First-principles data

Formula & Space group & Functional & Remark & Calculated energy band gap [eV] \\
\hline
MoSAt & F-43m & HSE & - & 1.2 \\
rhombohedral francium palladium sulfide (FrPd$_{2}$S$_{3}$) & R$\bar{3}$m & HSE & - & 1.8 \\
tetragonal KAg$_{2}$SbS$_{4}$ & I$\bar{4}$2m & HSE & - & 1.3 \\
CaTcF6 & R-3 & HSE & - & 4.5 \\
Cr2Se3 & P-1 & HSE & - & 0.0 \\
tetragonal NpBr$_{4}$F & I4/m & HSE & - & 1.7 \\
orthorhombic Sr$_{3}$Ca$_{4}$Au$_{4}$ intermetallic & Immm & r²SCAN & - & 0.0 \\
La6RhBi2 & P-62m & r²SCAN+rVV10 & - & 0.0 \\
orthorhombic promethium terbium sulfide (PmTbS$_{3}$) & Pnma & HSE & 4f levels left out & 1.5 \\
Na2Al2Si3O10·3H2O & Cc & HSE & - & 6.4 \\
AgCd2(PO4)2 & P-1 & HSE & - & 2.2 \\
rhombohedral ScNb$_{3}$Fe$_{8}$ intermetallic & R3m & r²SCAN & - & 0.0 \\
orthorhombic Na$_{3}$ScSi$_{2}$O$_{7}$ & Pnma & HSE & - & 5.5 \\
cubic Mn$_{3}$Cr$_{2}$Ge$_{3}$O$_{12}$ & Ia$\bar{3}$d & HSE & - & 3.6 \\
cubic Ti$_{2}$MoPt intermetallic & Fm$\bar{3}$m & r²SCAN & - & 0.0 \\
Nb6RuPt & Pm-3 & r²SCAN & - & 0.0 \\
tetragonal cesium potassium manganese chloride (Cs$_{2}$KMnCl$_{6}$) & I4/mmm & HSE & - & 1.7 \\
triclinic C$_{14}$H$_{18}$Cl$_{2}$N$_{6}$O$_{6}$ & P$\bar{1}$ & HSE & - & 4.4 \\
monoclinic lithium barium neptunium fluoride (Li$_{2}$BaNpF$_{8}$) & C2 & r²SCAN & - & 1.7 \\
rhombohedral Tl$_{3}$ZrSb$_{3}$S$_{8}$ & R$\bar{3}$m & HSE & - & 0.9 \\
C8H9BO5 & P-1 & r²SCAN+rVV10 & - & 3.5 \\
La5Y3Sb8 & R-3m & HSE & - & 0.0 \\
Lu2W3O12 & C2/c & HSE & - & 5.2 \\
monoclinic SeOF$_{2}$ & P2$_{1}$ & HSE & - & 5.9 \\